DFT results

According to DFT (r2SCAN), Os-189 Moessbauer spectrometry of B₄OsU (Cmmm, #65) has an isomer shift against a source of ¹⁸⁹Ir (Os) of -0.10 mm/s, a quadrupole coupling (Os) of -3.64 mm/s, a field gradient Vzz (Os) of -5.10 ×10²¹ V/m² and a field gradient's asymmetry (Os) of 0.66.

According to DFT (r2SCAN), Os-189 Moessbauer spectrometry of B₄Os₄Pr (P4₂/n, #86) has an isomer shift against a source of ¹⁸⁹Ir (Os) of -0.15 mm/s, a quadrupole coupling (Os) of 12.51 mm/s, a field gradient Vzz (Os) of 17.6 ×10²¹ V/m² and a field gradient's asymmetry (Os) of 0.71.

At the DFT (r2SCAN) level, the 189Os Mössbauer spectrum of CeOsGe3 (I4mm) shows an isomer shift against a source of ¹⁸⁹Ir (Os) of -0.03 mm/s, a quadrupole coupling (Os) of -3.61 mm/s, a field gradient Vzz (Os) of -5.07 ×10²¹ V/m² and a field gradient's asymmetry (Os) of 0.07.

According to DFT (r2SCAN), Os-189 Moessbauer spectrometry of GdOs₂Si₂ (I4/mmm, #139) has an isomer shift against a source of ¹⁸⁹Ir (Os) of 0.16 mm/s, a quadrupole coupling (Os) of 13.24 mm/s, a field gradient Vzz (Os) of 18.6 ×10²¹ V/m² and a field gradient's asymmetry (Os) of 0.00.

At the DFT (r2SCAN) level, the 189Os Mössbauer spectrum of GdOsB4 (Pbam) shows an isomer shift against a source of ¹⁸⁹Ir (Os) of 0.10 mm/s, a quadrupole coupling (Os) of 5.31 mm/s, a field gradient Vzz (Os) of 7.46 ×10²¹ V/m² and a field gradient's asymmetry (Os) of 0.41.

At the DFT (r2SCAN) level, Os-189 Moessbauer spectrometry of NdOs₄P₁₂ skutterudite shows an isomer shift against a source of ¹⁸⁹Ir (Os) of -0.01 mm/s, a quadrupole coupling (Os) of 14.06 mm/s, a field gradient Vzz (Os) of 19.7 ×10²¹ V/m² and a field gradient's asymmetry (Os) of 0.00.

At the DFT (r2SCAN) level, Os-189 Moessbauer spectrometry of B₄CeOs₄ (P4₂/n, #86) shows an isomer shift against a source of ¹⁸⁹Ir (Os) of -0.19 mm/s, a quadrupole coupling (Os) of 12.70 mm/s, a field gradient Vzz (Os) of 17.8 ×10²¹ V/m² and a field gradient's asymmetry (Os) of 0.70.

According to DFT (r2SCAN), Os-189 Moessbauer spectrometry of Os₂Si₂Y (I4/mmm, #139) has an isomer shift against a source of ¹⁸⁹Ir (Os) of 0.18 mm/s, a quadrupole coupling (Os) of 13.08 mm/s, a field gradient Vzz (Os) of 18.4 ×10²¹ V/m² and a field gradient's asymmetry (Os) of 0.00.

According to DFT (r2SCAN), the 189Os Mössbauer spectrum of RbCoOsP2 (I-4m2) has an isomer shift against a source of ¹⁸⁹Ir (Os) of -0.27 mm/s, a quadrupole coupling (Os) of 13.06 mm/s, a field gradient Vzz (Os) of 18.3 ×10²¹ V/m² and a field gradient's asymmetry (Os) of 0.00.